{"compound": "glassy InGaZnO4", "system": "Zn atom (bonded to 4 O at 1.92 to 2.01 Å), pristine structure from quench run 4", "method": "HSE06 on r²SCAN geometries", "remark": "such values missed their lab check; a learned potential made the glass; the sign means little, as η is near 1", "zinc-67 quadrupolar coupling C_Q [MHz]": -19.2}